In4Ga3Sb7 (space group I-4m2), neutral Ga interstitial, 28-atom cell, from the pure elements by r2SCAN+D3(BJ)-ATM → E_f 1.96 eV
tetragonal Zr4CuP (zirconium copper phosphide) (space group P4/mcc), neutral antisite Zr on the Cu sublattice, 24-atom supercell, referenced to the pure elements by MACE-MPA-0 (machine-learned potential) → E_f 1.38 eV
rhombohedral La6Rh2CoPt intermetallic (space group R3), neutral antisite Co on the Rh sublattice (next to 6 La and 1 Pt), 30-atom supercell, referenced to the pure elements by r2SCAN meta-GGA → E_f 1.94 eV
monoclinic ordered PbSe0.75Te0.25 (space group C2/m), neutral antisite Te on the Pb sublattice (site 1 of 5), 32-atom supercell, referenced to the pure elements by r2SCAN meta-GGA → E_f 2.20 eV
Si5C (space group P2/m), neutral Si vacancy (site 1 of 5), 24-atom cell, Si-rich by r2SCAN meta-GGA → E_f 1.52 eV
rhombohedral Sn2AgTeSe3 (space group R-3m), neutral antisite Se on the Ag sublattice, 28-atom supercell, referenced to the pure elements by r2SCAN meta-GGA → E_f 0.96 eV
cubic LaAg5 intermetallic (space group F-43m), neutral antisite Ag on the La sublattice, in the lanthanum-rich limit, using a cell of 24 atoms by DFT (PBEsol) → E_f 2.68 eV
tetragonal CuAsO4 (space group I-4), neutral interstitial H atom, 24-atom supercell, referenced to the pure elements by DFT (PBEsol) → E_f -1.61 eV
trigonal Bi3Te2Se (space group P-3m1), neutral vacant Te site (site 2 of 2), 36-atom supercell, referenced to the pure elements by rVV10 → E_f 1.71 eV
monoclinic Ga4NP2As (space group Pm), neutral antisite Ga on the P sublattice (site 2 of 2), 32-atom supercell, referenced to the pure elements by SCAN+rVV10 (remark: doubtful: it includes the strain energy of another functional's geometry) → E_f 2.41 eV
IrWO5 (space group Amm2), neutral O vacancy (next to 1 Ir and 1 W), 28-atom cell, from the pure elements by HSE06 hybrid DFT (remark: doubtful: it includes the strain energy of another functional's geometry) → E_f 3.39 eV
TlCdSb (space group Pnma), neutral Cd interstitial, 24-atom cell, from the pure elements by DFT (PBEsol) → E_f 1.08 eV
tetragonal ZrPd2 intermetallic (space group I4/mmm), neutral antisite Zr on the Pd sublattice, in the zirconium-rich limit, using a cell of 27 atoms by PET-MAD-S 1.6 (machine-learned potential) → E_f 0.54 eV
orthorhombic Pb8SSe6Te (space group Cmmm), neutral antisite Te on the Pb sublattice (next to 6 Se), 32-atom supercell, referenced to the pure elements by r2SCAN meta-GGA → E_f 2.68 eV
orthorhombic ordered Ga0.75Al0.25Sb (space group C2221), neutral vacant Ga site (site 2 of 2), 32-atom supercell, referenced to the pure elements by r2SCAN meta-GGA (remark: doubtful) → E_f 2.78 eV
tetragonal Ti2TaGe2 (titanium tantalum germanide) (space group P4/mbm), neutral vacant Ti site, 30-atom supercell, referenced to the pure elements by MACE-MPA-0 (machine-learned potential) → E_f 2.77 eV
tetragonal TiPbO4 (titanium lead oxide) (space group I41md), neutral vacant O site (next to 1 Pb and 2 Ti), 24-atom supercell, referenced to the pure elements by DFT (PBEsol) (remark: doubtful: the cell's symmetry or starting geometry may have kept it from a lower structure) → E_f 1.27 eV
trigonal TaNbCo8Al2 intermetallic (space group P3m1), neutral vacant Al site (next to 3 Al, 12 Co and 1 Nb), 36-atom supercell, referenced to the pure elements by r2SCAN meta-GGA → E_f 2.65 eV
TaNb2VN4 (space group P-6m2), neutral Ta-on-V antisite, 32-atom cell, from the pure elements by r2SCAN meta-GGA → E_f -0.38 eV
trigonal Pb6S2Se3Te (space group P-3m1), neutral vacant Se site (site 2 of 2), 36-atom supercell, referenced to the pure elements by r2SCAN+SOC (remark: doubtful: it includes the strain energy of another functional's geometry) → E_f 2.26 eV
AgCu2BiF8 (space group I422), neutral F vacancy, 24-atom cell, from the pure elements by r2SCAN+D3(BJ) → E_f 3.80 eV
orthorhombic ordered Sn0.125Ge0.75Si0.125 (space group Amm2), neutral antisite Ge on the Sn sublattice, 32-atom supercell, referenced to the pure elements by vdW-DF (remark: doubtful: it includes the strain energy of another functional's geometry) → E_f -0.74 eV
Mg3La3PdAu2 (space group P31m), neutral Au vacancy, 54-atom cell, from the pure elements by r2SCAN meta-GGA → E_f 2.32 eV
tetragonal VCo4Al5 intermetallic (space group P4/mmm), neutral antisite Al on the Co sublattice (site 1 of 2), 40-atom supercell, referenced to the pure elements by HSE06 hybrid DFT (remark: doubtful: it includes the strain energy of another functional's geometry) → E_f 1.86 eV
orthorhombic ordered In0.25Ga0.75Se (space group Pmm2), neutral vacant In site, 32-atom supercell, referenced to the pure elements by DFT-LDA (remark: doubtful: it includes the strain energy of another functional's geometry) → E_f 2.32 eV
HfSbTe (space group C2/m), neutral Sb vacancy, 30-atom cell, from the pure elements by PET-OMAD-S (machine-learned potential) → E_f 1.09 eV
orthorhombic Ti3Ga5 intermetallic (space group Pmmm), neutral vacant Ga site (site 4 of 4), in the gallium-rich limit, using a cell of 32 atoms by r2SCAN+SOC (remark: doubtful: it includes the strain energy of another functional's geometry) → E_f 1.82 eV
orthorhombic ZnCd3Se2Te2 (space group Amm2), neutral vacant Se site (next to 2 Cd and 2 Zn), 32-atom supercell, referenced to the pure elements by PET-OMat-S+D3(BJ) (machine-learned potential) → E_f 2.78 eV
hexagonal Hf4C3S (space group P63/mmc), neutral antisite C on the S sublattice, 48-atom supercell, referenced to the pure elements by DFT (PBEsol) → E_f 2.68 eV
triclinic CuSbS2 (space group P-1), neutral vacant S site (4-fold site), 32-atom supercell, referenced to the pure elements by r2SCAN+D3(BJ)-ATM → E_f 1.51 eV
rhombohedral ordered Hf0.5Zr0.5Ge (space group R-3m), neutral vacant Hf site, 52-atom supercell, referenced to the pure elements by optB88-vdW (remark: doubtful: it includes the strain energy of another functional's geometry) → E_f 3.68 eV
In4GaAl3N8 (space group Cm), neutral N vacancy (site 6 of 8), 32-atom cell, from the pure elements by DFT-LDA (remark: doubtful: it includes the strain energy of another functional's geometry) → E_f 2.16 eV